Simulation summary

BaAl$_{2}$SnO$_{6}$ in R32, no. 155, at a pressure of 3 GPa
functional: GGA-PBE
remark: doubtful
reciprocal of the direction-averaged inverse hole effective mass: 1.208 m_e

Ba2MnGe3 in Fddd
functional: GGA-PBE
a: 8.804 angstrom
length of lattice vector b: 15.26 angstrom
lattice parameter c: 20.03 angstrom

MgLiBi in F-43m
functional: PBEsol+SOC
lowest ω$_{opt}$(Γ) (< 0 if imaginary): 124.3 cm-1

MgCdZn$_{4}$O$_{6}$ in Cm, no. 8
functional: HSE
theoretical bandgap energy: 2.4 eV